DFT results

| formula | space group | case | theory | remark | isotropic HFCC of ²⁹Si [MHz] | anisotropic ²⁹Si hyperfine constant b (A∥ = a + 2b) [MHz] |
|---|---|---|---|---|---|---|
| diamond cubic Si | Fd-3m | N on Si's site next to Sn on Si's site, charge 0, spin 1/2, about C3v symmetry, nucleus: Si with 1 N at 1.87 Å and 3 Si at 2.36 to 2.43 Å, 3.61 Å from the atom with the most spin, mean of 3 alike | PBEsol on HSE06 geometries | the isotropic part lacks core polarization | 2.28 | -2.04 |